First-principles data

Q: What does WC give for L10 NiCu?
A: The mean Fermi velocity is 2.554 10⁵ m/s.